DFT results

At the r2SCAN+rVV10 level, Cd2Cs2S3 in C2/m shows a cell volume per atom of 30.9 A^3/atom.